Calculated properties

According to r2SCAN+D3(BJ), neutral Se on the W site (SeW) (next to 4 S and 2 Se) in W<sub>2</sub>S<sub>3</sub>Se (space group Imm2, no. 44) (24-atom cell, from the pure elements) has a formation energy of 6.3 eV. According to PET-MAD-S 1.6 (machine-learned potential), a neutral Bi vacancy (VBi) in BiCa<sub>2</sub>As (space group P4/mmm, no. 123) (32-atom cell, from the pure elements) has a formation energy of 1.1 eV. At the PBEsol level, a neutral Si vacancy (VSi) (site 2 of 13) in Ge<sub>2</sub>Si<sub>13</sub>C (space group Cm, no. 8) (32-atom cell, from the pure elements) shows a formation energy of 2.2 eV. At the vdW-DF2 level, a neutral S interstitial (S<sub>i</sub>) in In<sub>2</sub>NbTa<sub>2</sub>S<sub>6</sub> (space group C2, no. 5) (33-atom cell, from the pure elements) (remark: doubtful: it includes the strain energy of another functional's geometry) shows a formation energy of 1.4 eV. According to r2SCAN, a neutral Mo-on-Ti antisite in TiMoCN (space group P63mc) (32-atom cell, from the pure elements) has a formation energy of 1.1 eV. According to r2SCAN, a neutral Cd vacancy (VCd) in Zn<sub>2</sub>CdBe<sub>2</sub>Se<sub>5</sub> (space group R3m, no. 160) (40-atom cell, from the pure elements) (remark: doubtful) has a formation energy of 2.6 eV. According to OFR2, a neutral N vacancy in ScTiSnN (space group P63mc) (32-atom cell, from the pure elements) (remark: doubtful: it includes the strain energy of another functional's geometry) has a formation energy of 4.8 eV. According to PBEsol+D3(BJ), neutral Sn on the Ge site (SnGe) (site 2 of 2) in SnGe<sub>5</sub>N<sub>8</sub> (space group I-4, no. 82) (28-atom cell, from the pure elements) (remark: doubtful: it includes the strain energy of another functional's geometry) has a formation energy of 0.4 eV. According to r2SCAN+D3(BJ), a neutral N vacancy (Vac<sub>N</sub>) (site 4 of 5) in VNb<sub>3</sub>TaN<sub>5</sub> (space group P3m1, no. 156) (40-atom cell, from the pure elements) has a formation energy of 5.0 eV. According to rev-vdW-DF2, a neutral Ge vacancy (VGe) in GeSiC<sub>2</sub> (space group R3m, no. 160) (28-atom cell, from the pure elements) has a formation energy of 4.2 eV. At the HSE06 level, a neutral Te vacancy (VTe) (site 2 of 2) in MoSeTe (space group P-3m1, no. 164) (36-atom cell, from the pure elements) (remark: doubtful: it includes the strain energy of another functional's geometry) shows a formation energy of 2.4 eV. At the HSE06 level, neutral Sc on the Ga site (ScGa) (site 1 of 4) in AlGa<sub>4</sub>ScN<sub>6</sub> (space group P3m1, no. 156) (36-atom cell, from the pure elements) shows a formation energy of -2.1 eV. According to HSE06, a neutral Ti vacancy (VTi) in PtCoWTi (space group Pmmm, no. 47) (32-atom cell, from the pure elements) (remark: doubtful: it includes the strain energy of another functional's geometry) has a formation energy of 3.8 eV. At the HSE06 level, a neutral Mg vacancy (VMg) in InZn<sub>2</sub>Rh<sub>4</sub>Mg (space group P4/mmm, no. 123) (32-atom cell, from the pure elements) (remark: doubtful: it includes the strain energy of another functional's geometry) shows a formation energy of 3.9 eV. According to GAM, neutral Ag on the S site (AgS) (5-fold site) in ZrBi<sub>3</sub>Ag<sub>3</sub>S<sub>8</sub> (space group R-3m, no. 166) (30-atom cell, from the pure elements) (remark: doubtful: it includes the strain energy of another functional's geometry) has a formation energy of 2.2 eV. At the r2SCAN+rVV10 level, a neutral Ca vacancy (VCa) (13-fold site) in Mg<sub>4</sub>Ca<sub>3</sub>Ge<sub>4</sub> (space group C2/m, no. 12) (33-atom cell, from the pure elements) shows a formation energy of 2.1 eV. According to PBEsol, a neutral Y interstitial (Y<sub>i</sub>) in CuYP (space group P6<sub>3</sub>/mmc, no. 194) (24-atom cell, from the pure elements) has a formation energy of 4.5 eV. At the PBEsol level, a neutral Sn interstitial (Sn<sub>i</sub>) in SnAuAg (space group F-43m, no. 216) (24-atom cell, from the pure elements) shows a formation energy of 0.9 eV. According to PET-MAD-S 1.6 (machine-learned potential), a neutral Nb-on-Zr antisite in ZrTiNbN3 (space group C2/c) (36-atom cell, from the pure elements) has a formation energy of 1.4 eV. According to HSE06, a neutral Al vacancy (site 2 of 2) in PdAl3 (space group Pnma) (32-atom cell, Pd-rich) (remark: doubtful: it includes the strain energy of another functional's geometry) has a formation energy of 0.7 eV. At the LDA level, a neutral Fe vacancy in Hf5Fe2Au (space group I4/mcm) (32-atom cell, from the pure elements) (remark: doubtful: it includes the strain energy of another functional's geometry) shows a formation energy of 2.1 eV. At the PBEsol level, a neutral Ba vacancy (VBa) (next to 12 Ba and 2 Ca) in CaBa<sub>3</sub> (space group P4/mmm, no. 123) (32-atom cell, Ca-rich) shows a formation energy of 1.0 eV. At the r2SCAN level, neutral In on the Sb site (InSb) (site 5 of 8) in AlGa<sub>6</sub>InSb<sub>8</sub> (space group P1, no. 1) (32-atom cell, from the pure elements) shows a formation energy of 1.4 eV. According to PBEsol+D3, a neutral Se-on-S antisite in Sr3SSe2 (space group Immm) (30-atom cell, from the pure elements) (remark: doubtful: it includes the strain energy of another functional's geometry) has a formation energy of 0.2 eV.